Simulation summary

Compound	System	Theory	Remark	Result
amorphous porous organosilicate (SiCOH) with a 2:3 molar ratio of methyl groups to silicon (Si27C18O45H54 structural model)	reaction Si-O + CH3OH → Si-OCH3 + H-O of one molecule with one Si-O bond, via the lowest-energy TS located among the bonds studied	PBE0-D3(BJ) on r2SCAN+rVV10 geometries	barely checked against measurements; the glass is a bond-switching model; probably about 0.2 eV too low, to judge by coupled cluster on molecules	transition-state energy above the molecule's lowest state beside the bond 1.11 eV
α-cristobalite SiO2(101) with 4.9 single silanols per nm²	etch step (*O)SiCl3 + HF(g) → *OH + SiCl3F(g) (HF breaking the last Si-O back bond; once the site has reacted with 2 HCl), 1.63 nm² cell	RPBE//r2SCAN+rVV10	r2SCAN+rVV10 missed its lab check on barriers	Ea (from the adsorbed state) 1.64 eV; ΔE‡ measured from the separated reactants 1.43 eV; reverse barrier height measured from the adsorbed product state 1.84 eV
clean monoclinic HfO2(001) surface	etch step CF3I(g) → CF3 (on 1 O) + I (on 2 Hf), with the surface's O-Hf and Hf-O formed, and O-Hf and Hf-O parted (CF3I breaking its C-I bond), surface area of 1.06 nm² per cell	r2SCAN+rVV10	not checked against measurements; the surface is metastable, as it has a lower form	Ea from the adsorbed state 1.61 eV; energy of the TS referenced to the separated reactants 0.82 eV; barrier height for the reverse reaction 3.99 eV; effective activation energy Ea,eff (largest uphill climb from any state to a later one) 1.61 eV
fluorine-passivated α-Al2O3(0001) with 15.3 fluorine atoms per nm²	ligand transfer F* + SiH2Cl2 → Cl* + SiH2FCl, which hands Cl to a top Al atom (originally bonded to 3 O and 3 F), surface area of 1.37 nm² per cell	ωB97M-V//r2SCAN+rVV10	r2SCAN+rVV10 missed its lab check on barriers; a surface atom is also pulled from its site	Ea from the adsorbed state 2.97 eV; energy of the TS referenced to the separated reactants 2.68 eV; Ea,rev (from the adsorbed products) 0.99 eV; maximum energy climb along the path through desorption, from any state to a later one 2.97 eV
HfF4(-111) surface	ligand transfer F* + AlCl(CH3)2 → Cl* + AlF(CH3)2, which hands Cl to a top Hf atom (originally bonded to 6 F), surface area of 1.78 nm² per cell	RPBE//r2SCAN+rVV10	r2SCAN+rVV10 missed its lab check on barriers; a higher saddle may lie on the way; a lower path may exist	Ea from the adsorbed state 0.38 eV; energy of the TS referenced to the separated reactants 0.17 eV; Ea,rev (from the adsorbed products) 0.15 eV
otherwise clean silicon(001) with the 2×1 reconstruction	reaction SnCl3* → SnCl2* + Cl* (decomposition of an adsorbed fragment; the group's Cl moves to a surface Si atom that is three or more bonds from its site, and its Sn atom bonds to a surface Si atom that is three or more bonds from its site) at neighbouring atoms of two dimers in one row (Si-SnCl3 and Si-Cl), in-plane supercell area of 2.36 nm²	rev-vdW-DF2//r2SCAN+rVV10	r2SCAN+rVV10 missed its lab check on barriers; a state with two lone dangling bonds may have a lower, spin-polarized form; the surface rearranged as it relaxed	energy barrier 0.33 eV; reverse activation barrier Ea,r 0.38 eV
clean (001) facet of β-Mo2N	etch step CH3F(g) → CH3 (on 1 Mo) + F (on 1 Mo) (CH3F breaking its C-F bond), surface area of 1.44 nm² per cell	RPBE//r2SCAN+rVV10	not checked against measurements; its electronic state is in doubt; r2SCAN+rVV10's magnetism here may be an artefact; the surface is metastable, as it has a lower form	Ea from the adsorbed state 0.71 eV; energy of the TS referenced to the separated reactants 0.78 eV; barrier height for the reverse reaction 2.35 eV; effective activation energy Ea,eff (largest uphill climb from any state to a later one) 0.78 eV
otherwise H-covered GaN(0001)	reaction B(C2H5)3(g) + NH2* → NH(B(C2H5)2)* + C2H6(g) (exchange with a surface group; the two bonds swap partners) at a surface Ga atom, H on three top atoms in four, a neighbouring Ga bears H, 1.05 nm² cell	HSE06-D3(BJ)//r2SCAN+rVV10	not checked against measurements; the surface rearranged as it relaxed	energy barrier measured from an intermediate 1.72 eV; apparent barrier referenced to separated reactants -0.44 eV; activation energy of the reverse reaction starting from the adsorbed products 1.21 eV
β-phase Si3N4(0001) with surface group densities of 6.0 nm⁻² (NH2) and 6.0 nm⁻² (NH)	reaction N-H* + Mn(iPr-amd)2 → N-Mn(iPr-amd)* + HiPr-amd (first ligand exchange; iPr-amd = N,N'-diisopropylacetamidinato), A = 1.50 nm² per surface cell	rev-vdW-DF2//r2SCAN+rVV10	r2SCAN+rVV10 missed its lab check on barriers; a higher saddle may lie on the way	Ea from the adsorbed state 0.47 eV; apparent barrier referenced to separated reactants -0.23 eV; activation energy of the reverse reaction starting from the adsorbed products 0.18 eV; overall barrier height, largest energy difference between any state and a later, higher one, counting desorption 1.05 eV
bare GaP(110)	etch step (*P)2(*PH)GaCl → the surface without it + GaCl(g) (GaCl leaving; once the site has reacted with 1 HCl), 1.25 nm² cell	RPBE//r2SCAN+rVV10	not checked against measurements; a spin crossing wasn't calculated; a structure isn't fully relaxed; it's only for a move to another site; its electronic state is in doubt; the saddle may be that of another motion	reaction barrier 2.63 eV; Ea,rev (from the adsorbed products) 1.26 eV
α-MoO3 (010), clean surface	ligand transfer O* + POCl3 → O-POCl2* + Cl*, which hands Cl to a top Mo atom (originally bonded to 6 O), surface area of 1.29 nm² per cell	RPBE//r2SCAN+rVV10	not checked against measurements; the slab may be too thin	Ea from the adsorbed state 2.67 eV; energy of the TS referenced to the separated reactants 3.01 eV; barrier height for the reverse reaction 1.45 eV; effective activation energy Ea,eff (largest uphill climb from any state to a later one) 3.01 eV
Si0.5Ge0.5(100), with OH on each dimer's Si and H on its Ge, on alternate sides of the row	etch step (*GeH)(*Si)2Si(OH) + HF(g) + HF(g) → (*GeH)(*Si)2SiF + HF(g) + H2O(g) (HF replacing OH, with a second HF as the proton's relay), at the Si that starts bonded to O at 1.66, Si at 2.35, Si at 2.36 and Ge at 2.47 Å, whose 1.66 Å bond breaks, 1.22 nm² cell	HSE06-D3(BJ)//r2SCAN+rVV10 with a CCSD(T) cluster correction	r2SCAN+rVV10 missed its lab check on barriers; one random arrangement of the alloy	Ea (from the adsorbed state) 1.17 eV; ΔE‡ measured from the separated reactants -0.09 eV; reverse barrier height measured from the adsorbed product state 1.01 eV; overall activation barrier including desorption (largest uphill energy difference from any state to a later one) 1.17 eV
otherwise uncovered (10-10) surface of InN	reaction NH2* → NH* + H* (decomposition of an adsorbed fragment; the group's H moves to a surface N atom that is three or more bonds from its site, and its N atom bonds to a surface In atom that is two bonds from its site) at two bonded surface atoms (In-NH2 and N-H), A = 1.61 nm² per surface cell	r2SCAN+rVV10	this method missed its lab check on barriers; the surface rearranged as it relaxed	energy barrier 1.39 eV; reverse activation barrier Ea(rev) 1.21 eV
amorphous HfSiO4	reaction Hf-O + CH3OH → Hf-OCH3 + H-O of one molecule with one Hf-O bond, at one 2 Å bond picked for a low transition state, with the attacked Hf bonded to 6 O, and the leaving O to 1 Si and 1 Hf at an angle of 164° to the bond	r2SCAN+rVV10	barely checked against measurements; a learned potential made the glass; other bonds change too; probably about 0.2 eV too low, to judge by coupled cluster on molecules; the search is unsure in glasses with a metal; includes the molecule's move from another atom, where it may react more easily	transition-state energy above the molecule's lowest state beside the bond 0.35 eV
Cl-covered Ge(001)-2×1	reaction AsH3(g) + Cl* → AsH2* + HCl(g) (exchange with a surface group; the two bonds swap partners) at a surface Sn atom next to Ge, 2.56 nm² cell	rev-vdW-DF2//r2SCAN+rVV10	not checked against measurements	Ea from the adsorbed state 0.72 eV; apparent barrier referenced to separated reactants 0.56 eV; activation energy of the reverse reaction starting from the adsorbed products 0.73 eV; overall barrier height, largest energy difference between any state and a later, higher one, counting desorption 0.72 eV
H-precovered AlN(0001), reaction site excepted	reaction GaCl3(g) + NH2* → NH(GaCl2)* + HCl(g) (exchange with a surface group; the two bonds swap partners) at a surface Al atom, H on 3 of every 4 surface atoms, including a neighbouring Al, 1.00 nm² slab cell	rev-vdW-DF2//r2SCAN+rVV10	not checked against measurements; a higher saddle may lie on the way; a lower path may exist; no saddle was found; the surface rearranged as it relaxed	ΔE‡ (from the start of the path) 2.94 eV
clean InAs(111)B-(2×2) surface	reaction HCl(g) → Cl* + H* (dissociative adsorption) at two atoms of one trimer (bare As and bare As), A = 1.92 nm² per surface cell	rev-vdW-DF2//r2SCAN+rVV10	r2SCAN+rVV10 missed its lab check on barriers; a lower path may exist	Ea from the adsorbed state 1.16 eV; apparent barrier referenced to separated reactants 0.90 eV; reverse activation barrier Ea(rev) 0.04 eV
otherwise adsorbate-free Ge(111)-2×2 with adatoms	reaction Br* + H* → HBr(g) (recombinative desorption) at an adatom and the nearest rest atom (Ge-Br and Ge-H), A = 1.66 nm² per surface cell	HSE06-D3(BJ)//r2SCAN+rVV10	r2SCAN+rVV10 missed its lab check on barriers; no saddle was found	energy barrier 1.71 eV
(110) face of In0.5Ga0.5As with no preadsorbed species	etch step NF3(g) → F (on 1 In) + NF2 (on 1 As) (NF3 breaking its N-F bond), simulation cell of 1.46 nm²	RPBE//r2SCAN+rVV10	not checked against measurements; the alloy is an ordered stand-in	Ea (from the adsorbed state) 0.17 eV; ΔE‡ measured from the separated reactants 0.36 eV; backward barrier 1.61 eV; largest energy rise from any state to a later one on the reaction profile (overall barrier) 0.36 eV
glassy Na2Si2O5	reaction Na-O + H2 → Na-H + H-O of one molecule with one Na-O bond, via the lowest-energy TS located among the bonds studied	rev-vdW-DF2 on r2SCAN+rVV10 geometries	barely checked against measurements; a learned potential made the glass; probably about 0.2 eV too low, to judge by coupled cluster on molecules; the search is unsure in glasses with a metal; the attacked bond doesn't fully break	transition-state energy above the molecule's lowest state beside the bond 1.13 eV
OH-covered wurtzite ZnO(0001) with 5.6 bridging OH groups per nm²	reaction O-H* + SnMe4 → O-SnMe3* + CH4 (first ligand exchange), A = 1.08 nm² per surface cell	HSE06-D3(BJ)//r2SCAN+rVV10	r2SCAN+rVV10 missed its lab check on barriers; the polar slab has an unscreened field	forward activation energy, maximum minimum-to-transition-state rise 0.73 eV
otherwise uncovered (110) surface of InSb	reaction H2(g) + Cl* → H* + HCl(g) (exchange with a surface group; the molecule's H atom bonds to the surface group's Cl atom, and the rest of the molecule stays on the surface) at a surface In atom, with an H-terminated Sb neighbour, 1.80 nm² supercell	RPBE//r2SCAN+rVV10	not checked against measurements	Ea from the adsorbed state 1.07 eV; apparent barrier referenced to separated reactants 1.09 eV; activation energy of the reverse reaction starting from the adsorbed products 0.08 eV; overall barrier height, largest energy difference between any state and a later, higher one, counting desorption 1.09 eV
hydroxylated hexagonal La2O3(0001) at a coverage of 10.0 OH per nm²	reaction O-H* + AlEt3 → O-AlEt2* + C2H6 (first ligand exchange), A = 1.20 nm² per surface cell	ωB97M-V//r2SCAN+rVV10	r2SCAN+rVV10 missed its lab check on barriers	Ea from the adsorbed state 0.65 eV; apparent barrier referenced to separated reactants -1.81 eV; activation energy of the reverse reaction starting from the adsorbed products 1.96 eV
bare Nb(110) surface	etch step NF3(g) → 3 F (each on 3 Nb) + N (on 3 Nb) (NF3 breaking its N-F bond), surface area of 1.23 nm² per cell	r2SCAN+rVV10	not checked against measurements; no saddle was found	ΔE‡ relative to the initial state 0.00 eV
clean GaAs(110)	reaction H2S(g) → SH* + H* (dissociative adsorption; SH goes to the Ga atom and H to the As atom) at two top atoms that face each other across a trough (bare Ga and bare As), 1.35 nm² cell	RPBE//r2SCAN+rVV10	r2SCAN+rVV10 missed its lab check on barriers	Ea from the adsorbed state 0.31 eV; apparent barrier referenced to separated reactants 0.06 eV; reverse activation barrier Ea(rev) 0.13 eV
InF3(01-12)	ligand transfer F* + Al(C2H5)3 → C2H5* + AlF(C2H5)2, which hands C2H5 to a top In atom (originally bonded to 6 F), 1.17 nm² cell	r2SCAN+rVV10	this method missed its lab check on barriers; a lower path may exist; the saddle may be that of another motion	Ea from the adsorbed state 0.56 eV; energy of the TS referenced to the separated reactants -1.76 eV; Ea,rev (from the adsorbed products) 0.57 eV
hydroxylated anatase TiO2(001), with 4.7 terminal OH per nm²	reaction O-H* + AlMe2(OiPr) → O-AlMe(OiPr)* + CH4 (first ligand exchange), 1.28 nm² cell	HSE06-D3(BJ)//r2SCAN+rVV10	r2SCAN+rVV10 missed its lab check on barriers; a barrierless path may exist	Ea from the adsorbed state 0.76 eV; apparent barrier referenced to separated reactants -1.49 eV; activation energy of the reverse reaction starting from the adsorbed products 1.64 eV
bare Co(0001) surface	reaction BH3 → BH2* + H* (dissociative adsorption), A = 0.84 nm² per surface cell	rev-vdW-DF2//r2SCAN+rVV10	r2SCAN+rVV10 missed its lab check on barriers	Ea from the adsorbed state 0.30 eV; apparent barrier referenced to separated reactants -1.98 eV; reverse activation barrier Ea(rev) 0.22 eV
otherwise uncovered (110) surface of GaAs	reaction CH3* + H* → CH4(g) (recombinative desorption) at two bonded surface atoms (In-CH3 and As-H), A = 1.35 nm² per surface cell	r2SCAN+rVV10	this method missed its lab check on barriers; a higher saddle may lie on the way	energy barrier 1.57 eV; activation energy of the reverse reaction starting from the adsorbed products 2.17 eV
hydroxylated m-ZrO2(-111) slab carrying 4.5 bridging OH groups per square nanometre	reaction O-H* + Zr(MeCp)2Me(OMe) → O-Zr(MeCp)2Me* + MeOH (first ligand exchange), in-plane supercell area of 1.33 nm²	rev-vdW-DF2//r2SCAN+rVV10	r2SCAN+rVV10 missed its lab check on barriers; a higher saddle may lie on the way	activation energy Ea measured from the adsorbed state 0.63 eV; E(TS) − E(separated reactants) -0.81 eV; Ea,rev (from adsorbed products) 0.18 eV; largest energy rise from any state to any later state along the reaction coordinate, including product desorption 0.71 eV
clean (110) facet of rutile-structured SnO2	ligand transfer O* + COF2 → O-COF* + F*, which hands F to a top Sn atom (originally bonded to 5 O), surface area of 1.29 nm² per cell	RPBE//r2SCAN+rVV10	not checked against measurements; a barrierless path may exist; a higher saddle may lie on the way; sensitive to the slab's thickness; the saddle covers only a later part of the step	Ea from the adsorbed state 0.80 eV; energy of the TS referenced to the separated reactants 0.37 eV
5-fold site on the ScF3(100) surface	ligand transfer F* + Al(C2H5)3 → C2H5* + AlF(C2H5)2, which hands C2H5 to a top Sc atom (originally bonded to 5 F), surface area of 1.62 nm² per cell	ωB97M-V//r2SCAN+rVV10	r2SCAN+rVV10 missed its lab check on barriers; no saddle was found; the product has a lower form	Ea from the adsorbed state 3.33 eV